DFT results

With HSE06@PBE, we obtain for a (110)-cut slab of SnZnSb₂ (approx. thickness 9 Å, As instead of the outermost Sb) an E_vac − E_CBM of 4.26 eV.
With LAK, we obtain for the (100) surface of IrSbS [Pmn21] (9.6 Å film) an E_vac − E_CBM of 4.93 eV.
Calculations on a sheet of Sb2Se2Te [R3m] (2 layers) with PBE0@PBE (remark: doubtful) yield an E_vac − E_CBM of 4.81 eV.
With PBEsol, we obtain for the (11-20) surface of ScAuGe [P63mc] (8.7 Å film) an E_vac − E_CBM of 4.12 eV.
With PBEsol, we obtain for the (101̄0) facet of wurtzite AlP (slab thickness = 16.7 Å) an E_vac − E_CBM of 3.97 eV.
With PBE, we obtain for the (112̄0) facet of AlGaNP [R3m] (slab thickness = 7.0 Å) an E_vac − E_CBM of 4.10 eV.
With PBE0@PBE, we obtain for a sheet of Ge2AsP [Cm] (2 layers) (remark: doubtful) an E_vac − E_CBM of 3.32 eV.
Calculations on a (110) film of CdGeAs2 (about 8 Å thick (on the ordered crystal's own axes), with N for the outermost As) with PBE+D3 yield an E_vac − E_CBM of 4.25 eV.
Calculations on the (010) facet of marcasite-type FeSe₂ (slab thickness = 14.5 Å) with HSEsol (remark: doubtful) yield an E_vac − E_CBM of 4.64 eV.
In experiments on AgCl (Fm-3m), the electron affinity is 3 eV. With PBEsol, we obtain for the (110) facet of B1 AgCl (slab thickness = 9.6 Å) an E_vac − E_CBM of 4.67 eV.
With PBE, we obtain for the (100) surface of Ga4AlAs4Sb [Imm2] (6.2 Å film) an E_vac − E_CBM of 4.71 eV.
Calculations on a freestanding sheet of GaSe with PBE yield an E_vac − E_CBM of 4.01 eV.
With PBEsol, we obtain for the (112̄0) facet of ordered MgS₀.₅Se₀.₂₅Te₀.₂₅ [P3m1] (slab thickness = 4.2 Å) an E_vac − E_CBM of 3.16 eV.
In the lab, BN (cubic, F-43m) shows an electron affinity of -0.3 eV. Calculations on the (101̄0) facet of wurtzite BN (slab thickness = 11.0 Å) with PBE yield an E_vac − E_CBM of 2.59 eV.
With PBEsol, we obtain for the (112̄0) facet of ordered ZnS₀.₂₅Se₀.₇₅ [R3m] (slab thickness = 9.8 Å) an E_vac − E_CBM of 3.82 eV.
With PBEsol, we obtain for the (100) facet of ordered Sn₀.₂₅Ge₀.₇₅ [Pmn2₁] (H-capped slab of thickness 8.4 Å) an E_vac − E_CBM of 3.57 eV.